- tetragonal Ba6SrBi3F8 (P4/mmm): DFT (PBEsol) bulk modulus B0 43 GPa